PET-OMat-S (machine-learned potential) run on Co2Cu2Ni3 (Cm, No. 8), uniaxial [001] strain of +1.6% finished: E_strained − E_unstrained = 1.292 meV per atom, uniaxial stress (tension positive) = 2.374 GPa
LDA run on Li6TaNbO16 (C2) finished: calculated minimum direct energy gap = 2.139 eV
PBE+D3(BJ) run on InB3N3As (Pmm2) finished: average volume per atom = 18.5 Å³ per atom
GFN1-xTB (tight binding) run on S7SeW4 (Cm, No. 8), biaxially strained by -1.2% in the (100) plane finished: orientationally averaged effective hole mass (harmonic average) = 1.145 mₑ